Relaxed structures from a DFT study of interstitial O near the interface of HfO2/SiO2 on Si(001)

They can include metastable forms and reference structures, such as a clean host or a free molecule. Learned potentials proposed many of the starting structures, and made any amorphous part.

A periodic cell (H8Hf66O261Si244, charge -1, net moment 1 μB), relaxed in HSE06:
579
Lattice="10.8885 10.8885 0 -10.8885 10.8885 0 1.0762 -0.3654 37.9438" pbc="T T T"
O -8.026 13.614 0.148
O 2.863 13.613 0.146
O -2.557 8.11 0.2
O -2.558 18.998 0.203
Si -1.416 9.265 0.261
Si -6.849 14.738 0.289
Si 4.04 14.737 0.288
Si -1.417 20.153 0.265
Si 1.605 1.728 0.424
Si 2.017 7.055 0.373
Si -6.775 9.388 0.425
Si 4.116 9.389 0.425
Si 1.606 12.615 0.422
Si 2.014 17.942 0.375
Si -3.676 6.974 0.497
Si -3.677 17.862 0.499
Si -1.703 3.571 0.617
Si -3.374 12.684 0.581
Si 7.514 12.682 0.581
Si -1.703 14.461 0.619
Si 0.255 8.149 1.541
Si 0.253 19.037 1.546
Si -8.05 10.942 1.621
Si 2.839 10.941 1.62
Si 3.035 5.462 1.715
Si -5.244 8.194 1.744
Si 5.644 8.194 1.747
Si -2.396 10.903 1.712
Si 8.491 10.903 1.715
Si -5.209 13.671 1.66
Si 5.68 13.669 1.66
Si 3.035 16.349 1.715
Si -2.569 5.386 1.797
Si -2.569 16.275 1.801
Si 0.11 2.764 1.855
Si 0.112 13.651 1.854
Si -1.09 6.795 2.986
Si -9.352 9.535 2.996
Si 1.537 9.535 2.994
Si -3.845 9.572 3.042
Si 7.041 9.572 3.046
Si -6.61 12.27 2.976
Si 4.28 12.267 2.976
Si -1.093 17.684 2.994
Si 1.567 4.162 3.064
Si -6.537 6.801 3.122
Si 4.349 6.802 3.123
Si 1.569 15.047 3.065
Si -1.097 1.293 3.189
Si -3.956 4.11 3.153
Si -1.095 12.18 3.187
Si -3.957 14.998 3.156
Si -2.533 2.711 4.43
Si 0.221 5.494 4.433
Si -7.967 8.191 4.379
Si -2.47 8.165 4.358
Si 2.919 8.193 4.38
Si -5.247 10.919 4.374
Si 5.637 10.918 4.38
Si -7.953 13.632 4.371
Si -2.531 13.597 4.428
Si 2.937 13.628 4.372
Si 0.222 16.378 4.434
Si -2.476 19.055 4.366
Si -5.236 5.468 4.53
Si -10.624 10.839 4.49
Si 0.267 10.837 4.489
Si -5.239 16.358 4.531
Si -6.589 9.547 5.746
Si -1.149 4.097 5.762
Si 4.257 4.086 5.796
Si -3.815 6.837 5.788
Si 1.573 6.851 5.773
Si -1.143 9.496 5.783
Si 4.291 9.547 5.754
Si -9.275 12.266 5.778
Si -3.898 12.254 5.771
Si 1.616 12.26 5.779
Si 6.987 12.257 5.773
Si -1.148 14.98 5.763
Si 4.261 14.97 5.794
Si -3.825 17.727 5.796
Si 1.577 17.735 5.771
Si -1.145 20.39 5.787
Si 0.219 2.736 7.12
Si 2.915 5.479 7.126
Si -5.207 8.196 7.115
Si 5.666 8.195 7.128
Si -7.924 10.911 7.141
Si -2.515 10.885 7.098
Si 8.368 10.89 7.102
Si -5.243 13.622 7.127
Si 0.223 13.617 7.119
Si 5.643 13.62 7.135
Si 2.919 16.362 7.123
Si -2.486 5.454 7.157
Si 0.215 8.166 7.16
Si 2.96 10.91 7.156
Si -2.489 16.339 7.151
Si 0.214 19.049 7.152
Si -1.171 1.374 8.459
Si -3.884 4.091 8.486
Si 1.565 4.122 8.479
Si -6.572 6.815 8.46
Si -1.134 6.813 8.529
Si 4.295 6.82 8.48
Si -9.303 9.535 8.473
Si -3.845 9.546 8.488
Si 1.577 9.537 8.495
Si 7.029 9.555 8.489
Si -1.16 12.245 8.457
Si -6.565 12.27 8.509
Si 4.32 12.271 8.521
Si -3.883 14.974 8.483
Si 1.571 15.001 8.475
Si -1.139 17.698 8.521
Si 2.96 2.789 9.82
Si -5.239 5.454 9.847
Si 5.65 5.454 9.841
Si -7.913 8.185 9.819
Si -5.184 10.91 9.85
Si 0.183 10.883 9.828
Si 11.069 10.878 9.794
Si -2.53 13.591 9.827
Si 8.345 13.601 9.845
Si 2.958 13.677 9.834
Si 0.223 5.453 9.881
Si -2.505 8.185 9.876
Si 2.962 8.196 9.856
Si 8.367 8.18 9.858
Si 5.7 10.914 9.865
Si 0.219 16.331 9.862
Si 1.566 1.384 11.05
Si 1.584 12.266 11.084
Si -1.202 4.096 11.176
Si -3.895 6.823 11.203
Si 1.601 6.831 11.216
Si 6.974 6.832 11.2
Si -6.527 9.535 11.176
Si 9.723 9.548 11.219
Si 4.349 9.556 11.204
Si -1.194 14.969 11.164
Si 1.616 17.709 11.168
Si 4.321 4.109 11.251
Si -1.158 9.544 11.265
Si -3.847 12.24 11.26
Si 7.01 12.269 11.283
Si 4.328 14.998 11.259
Si 0.179 2.666 12.406
Si -7.923 10.97 12.378
Si 3.025 11.031 12.44
Si 0.188 13.561 12.42
Si -2.557 16.35 12.518
Si 0.239 19.056 12.506
Si -2.549 5.471 12.559
Si 2.991 5.527 12.6
Si -5.206 8.183 12.618
Si 0.261 8.197 12.591
Si 5.677 8.198 12.629
Si 8.358 10.866 12.647
Si -5.207 13.606 12.619
Si 2.96 16.405 12.584
Si -2.544 10.858 12.687
Si 5.615 13.589 12.672
Si 1.536 4.054 13.679
Si -9.23 9.598 13.709
Si 1.534 14.945 13.712
Si 1.738 9.623 13.754
Si -1.147 17.701 13.8
Si -1.149 6.832 13.908
Si -6.61 12.203 13.898
Si -1.08 12.217 13.909
Si 9.789 12.227 13.896
Si -6.641 6.922 14.029
Si 4.382 12.102 14.037
Si -3.866 14.994 13.967
Si 6.996 15.004 13.981
Si 4.271 6.929 14.062
Si -3.885 9.487 14.133
Si 7.05 9.499 14.08
Si 2.618 2.521 15.033
Si 0.042 5.184 15.038
Si 2.68 13.389 15.019
Si 0.014 16.115 15.031
Si 0.554 0.188 15.121
Si 0.593 11.085 15.143
Si -2.154 13.869 15.148
Si -2.176 2.98 15.152
Si -7.626 8.777 15.195
Si -5.802 10.402 15.207
Si 5.889 5.727 15.282
Si -5.03 5.763 15.284
Si 3.317 8.781 15.276
Si -2.649 7.849 15.444
O 1.57 1.387 15.565
O -1.056 4.091 15.635
O 1.571 12.311 15.577
O -1.064 15.004 15.634
O 7.2 6.611 15.703
O -3.825 6.765 15.737
Si 5.362 10.01 15.704
Si 7.508 8.178 16.041
H 0.824 5.796 16.134
H 0.778 16.751 16.127
O 3.032 3.336 16.378
O 3.047 14.232 16.376
O 0.32 10.275 16.549
O -2.727 13.113 16.483
O 8.172 13.1 16.492
O 0.297 21.157 16.529
H -5.525 10.836 16.606
O 5.151 5.361 16.694
O 2.433 8.6 16.69
O 6.184 8.852 16.716
H 5.265 11.127 16.674
O 5.141 16.289 16.703
O 2.465 19.553 16.662
O -1.997 8.102 16.943
O 8.757 8.135 17.1
Si 1.27 9.374 17.523
Si 1.252 20.262 17.499
Si 2.578 3.396 17.924
Si 2.574 14.295 17.912
O -4.427 14.403 17.946
O 6.463 14.421 17.914
O -0.845 5.948 17.993
Si -3.021 13.607 17.989
Si 7.863 13.616 17.988
O -0.881 16.834 18.007
O 1.063 4.003 18.07
Si 5.314 4.635 18.112
O 1.06 14.913 18.059
Si 5.308 15.532 18.106
Si -1.118 7.532 18.189
O 0.296 8.303 18.246
Si -1.149 18.415 18.228
O 0.283 19.166 18.186
O -1.673 3.509 18.47
O -8.236 12.797 18.531
O -1.668 14.38 18.477
O 3.818 4.212 18.608
Si -0.393 4.519 18.628
O 2.637 12.822 18.552
O 3.814 15.113 18.605
Si -0.398 15.41 18.626
O -8.96 10.269 18.672
O 1.972 10.279 18.672
O -3.378 12.366 18.938
O 7.504 12.397 18.963
O -4.955 5.567 19.288
O 5.933 5.568 19.289
Si -8.84 11.662 19.486
Si 2.051 11.67 19.493
O -1.896 7.757 19.63
O -1.857 18.626 19.7
O 0.555 1.297 19.877
O 0.541 12.154 19.877
O -4.229 10.083 19.973
O 6.689 10.093 19.995
O -0.187 4.743 20.207
Si -3.359 11.441 20.243
O -0.189 15.63 20.208
Si 7.547 11.455 20.255
O -1.776 11.137 20.486
O 9.134 11.155 20.483
Si -4.521 5.192 20.8
O -7.967 11.499 20.832
O 2.915 11.51 20.847
Si -4.519 16.082 20.801
Si -0.485 1.05 21.059
O -3.081 4.542 21.098
Si -0.503 11.923 21.056
O -3.075 15.442 21.101
Si -1.705 7.996 21.222
Hf -4.9 8.799 21.286
Hf 5.997 8.799 21.279
Si -1.698 18.881 21.282
O -5.623 15.057 21.439
O 5.258 15.065 21.441
O -4.527 6.664 21.504
O 6.359 6.662 21.51
O -0.545 8.95 21.626
O -3.845 12.122 21.619
O 7.067 12.129 21.636
O 3.244 5.781 21.673
O 3.227 16.67 21.677
O -0.57 19.868 21.69
Hf -1.184 4.479 21.817
Hf -1.18 15.36 21.818
O -0.851 2.428 21.908
O -6.743 8.243 21.884
O 4.155 8.247 21.91
O -0.859 13.308 21.9
O -3.051 8.561 22.042
O -1.582 6.583 22.071
O 7.826 8.548 22.074
O -1.564 17.469 22.126
O 2.832 3.172 22.16
Si 3.874 4.385 22.192
O 1.556 7.726 22.151
O 2.831 14.061 22.177
Si 3.868 15.28 22.197
O 1.547 18.627 22.155
O 0.203 0.311 22.33
O 0.165 11.18 22.334
Si 3.012 7.206 22.38
Si 3.004 18.101 22.376
O -5.466 10.258 22.573
O 5.426 10.26 22.571
Hf -7.775 11.95 22.741
Hf 3.117 11.945 22.757
Hf 0.695 9.251 23.129
O 0.378 4.822 23.152
O 0.374 15.701 23.154
Hf 0.704 20.154 23.153
Hf -3.325 6.641 23.323
O -8.281 9.988 23.279
O 2.593 9.981 23.279
Hf -3.334 17.519 23.339
Hf -4.322 11.75 23.509
Hf 6.57 11.748 23.515
O -6.023 12.822 23.563
O 4.875 12.828 23.566
O 1.591 1.845 23.737
O 1.578 12.725 23.726
O 3.828 4.608 23.849
O -4.43 5.017 23.834
O -4.438 15.893 23.838
Hf -0.452 1.568 23.948
O -2.045 4.877 23.95
Hf -0.459 12.447 23.948
O 3.829 15.506 23.853
O -2.493 12.876 24.003
O 8.404 12.882 24.009
O -2.05 15.755 23.966
O 3.336 18.12 24.048
O 3.334 7.219 24.053
O -5.02 7.614 24.053
O 5.865 7.604 24.071
Hf -6.448 9.212 24.13
Hf 4.442 9.203 24.119
Hf 1.834 3.852 24.182
Hf 1.832 14.734 24.18
Hf -0.477 6.05 24.727
O 0.564 7.845 24.661
O -0.255 10.628 24.736
O 10.641 10.636 24.735
Hf -0.48 16.94 24.722
O 0.564 18.738 24.671
O -2.176 7.45 24.783
O -2.181 18.336 24.793
O -4.672 10.167 24.89
O 6.212 10.165 24.893
Hf 5.026 5.92 25.004
Hf -3.401 14.501 25.024
Hf 7.491 14.506 25.018
Hf 5.031 16.818 24.996
O -7.179 11.223 25.093
O 3.705 11.23 25.078
O 0.107 3.078 25.265
O 0.107 13.96 25.264
O 1.36 5.5 25.46
O -4.333 12.577 25.518
O 6.562 12.578 25.52
O 1.36 16.389 25.454
Hf -6.37 13.081 25.702
Hf 4.524 13.085 25.7
O 2.703 3.027 25.902
O 2.704 13.91 25.897
O -5.319 14.901 25.95
O 5.575 14.906 25.94
Hf 2.146 7.331 26.013
O -7.189 8.782 26.032
O 3.698 8.785 26.024
Hf 2.146 18.216 26.015
O -4.203 6.283 26.337
O 6.687 6.275 26.341
O 3.738 6.035 26.517
O -2.285 9.778 26.52
O 8.606 9.779 26.521
O 3.741 16.922 26.512
O -1.113 6.011 26.606
O -1.107 16.899 26.607
Hf -4.065 10.659 26.748
Hf 6.824 10.657 26.748
Hf -2.596 7.59 26.782
Hf 8.293 7.588 26.787
Hf -0.366 10.44 26.789
Hf 10.524 10.442 26.792
O 1.455 0.785 26.868
O -2.912 3.765 26.914
O 1.273 9.133 26.876
Hf -7.872 10.479 26.922
Hf 3.017 10.481 26.912
O 1.452 11.672 26.864
O -2.914 14.649 26.92
O 1.275 20.023 26.88
O -0.962 1.468 27.051
O -0.966 12.354 27.05
Hf 0.932 2.723 27.165
Hf 0.93 13.609 27.162
O -6.205 11.811 27.359
O 4.684 11.806 27.351
O -4.392 8.844 27.565
O 6.499 8.841 27.565
Hf -4.387 4.929 27.901
Hf -4.386 15.815 27.907
O -0.921 7.944 28.022
O -0.922 18.832 28.026
O 1.932 6.913 28.071
O 1.932 17.799 28.071
O -0.511 3.926 28.205
O -3.636 12.04 28.18
O 7.252 12.041 28.18
O -0.51 14.811 28.205
O 2.232 3.799 28.328
O 2.232 14.685 28.325
Hf -2.023 13.395 28.386
Hf 8.865 13.398 28.383
Hf 3.372 5.482 28.502
O -2.871 6.184 28.55
O -5.991 14.591 28.494
O 4.899 14.587 28.483
Hf 3.372 16.368 28.498
O -2.868 17.069 28.553
Hf -0.938 5.87 28.746
Hf -0.936 16.756 28.746
O -5.68 6.414 28.849
O 5.209 6.416 28.851
O -8.12 9.722 28.886
O 2.769 9.725 28.877
O -0.273 10.338 28.871
O 10.616 10.339 28.872
Hf 0.825 8.521 28.977
Hf 0.824 19.408 28.98
Hf -5.302 12.78 29.205
Hf 5.586 12.779 29.202
O 0.916 1.88 29.368
Hf -5.126 8.351 29.394
Hf 5.762 8.352 29.394
O 0.914 12.767 29.366
O -3.597 14.36 29.417
O 7.291 14.364 29.413
O -5.491 10.501 29.657
O 5.396 10.501 29.655
O -7.167 12.407 29.907
O 3.721 12.408 29.902
O 0.168 6.946 30.113
O 0.171 17.832 30.114
Hf 2.351 2.983 30.209
Hf 2.349 13.871 30.207
O -1.629 12.763 30.273
O 9.259 12.766 30.27
O 2.884 5.118 30.384
O -3.516 8.231 30.38
O 7.371 8.231 30.38
O 2.886 16.005 30.381
Hf -7.285 10.38 30.533
Hf 3.599 10.379 30.528
Hf -0.002 11.382 30.585
Hf 10.886 11.383 30.586
O -1.349 4.65 30.766
O -1.349 15.537 30.767
O -6.473 8.498 30.905
O 4.412 8.499 30.903
O 0.901 9.366 30.884
O 0.894 20.254 30.887
O 5.85 13.386 31.247
O -5.038 13.384 31.251
Hf -2.966 14.135 31.405
Hf 7.923 14.136 31.402
O 1.936 0.852 31.611
O 1.938 11.742 31.609
O 1.062 3.692 31.674
O 1.063 14.58 31.673
Si -3.175 8.417 31.945
Si 7.713 8.417 31.945
Si -0.306 4.5 31.979
Si -0.306 15.387 31.98
O 3.511 3.397 32.065
O -3.818 4.927 32.094
Hf 0.272 7.87 32.142
O 3.511 14.285 32.064
O -3.818 15.816 32.097
Hf 0.271 18.757 32.144
O -1.716 7.853 32.194
O -1.718 18.741 32.196
O 2.4 7.22 32.262
O -3.421 9.959 32.334
O 7.467 9.959 32.332
O -1.01 10.991 32.282
O 9.877 10.995 32.282
O 2.401 18.108 32.262
Hf 2.516 5.195 32.466
Si -6.063 13.489 32.517
Si 4.826 13.49 32.516
Hf 2.516 16.083 32.465
O 0.354 5.819 32.617
O -3.071 12.602 32.639
O 7.816 12.604 32.637
O 0.354 16.706 32.619
O -7.683 9.845 32.706
O 3.206 9.847 32.704
O -4.376 7.596 32.763
O 6.511 7.596 32.763
Si -2.475 11.144 32.936
Si 8.411 11.146 32.934
O -6.647 12.011 32.88
O 4.243 12.012 32.879
O 4.735 5.962 32.956
Hf -6.83 7.961 32.965
Hf 4.058 7.963 32.965
Si -8.155 11.366 33
Si 2.735 11.368 32.998
O 4.735 16.85 32.955
O -1.108 3.597 33.095
Si -4.505 5.947 33.104
Si 6.382 5.948 33.105
O -1.107 14.484 33.096
O 0.294 8.716 33.933
O -5.461 14.193 33.856
O 5.428 14.194 33.855
O 0.293 19.604 33.935
O 1.916 0.784 34.32
O 1.917 11.675 34.317
O 2.443 5.221 34.425
O 2.444 16.109 34.424
O -3.697 5.846 34.516
O -3.699 16.737 34.517
O -2.621 10.964 34.557
O 8.266 10.965 34.556
Si -0.898 3.44 34.754
O 3.419 7.635 34.819
Si -0.898 14.328 34.755
O 3.419 18.522 34.82
O 0.625 2.883 35.099
O 0.625 13.772 35.1
O -1.626 7.46 35.25
O 3.486 2.525 35.339
O -1.258 4.91 35.304
O -2.091 13.395 35.271
O 3.487 13.415 35.338
O 8.798 13.396 35.271
O -1.259 15.798 35.304
O -1.626 18.349 35.253
Si 2.449 6.471 35.444
Si -0.135 8.14 35.368
Si -5.778 13.675 35.385
Si 5.111 13.676 35.384
Si 2.449 17.359 35.445
Si -0.135 19.028 35.37
Si 1.957 1.948 35.46
Si -2.404 6.062 35.487
O -4.684 12.458 35.523
O 6.204 12.459 35.522
Si 1.957 12.837 35.459
Si -2.405 16.95 35.489
Si -3.073 12.134 35.573
Si 7.815 12.135 35.572
O 0.942 6.993 35.729
O 0.942 17.88 35.729
O -0.084 9.219 36.608
O -5.453 14.679 36.627
O 5.436 14.68 36.626
O -0.083 20.106 36.612
O 1.875 1.25 36.916
O 2.874 5.909 36.907
O 1.876 12.138 36.914
O 2.872 16.796 36.908
O -3.029 6.004 36.981
O -3.029 16.892 36.984
O -2.738 11.682 37.074
O 8.151 11.681 37.073
H -0.152 3.625 37.228
H -5.055 9.594 37.156
H 5.838 9.595 37.157
H -0.154 14.518 37.23
O -6.784 7.894 37.895
O 4.109 7.893 37.891
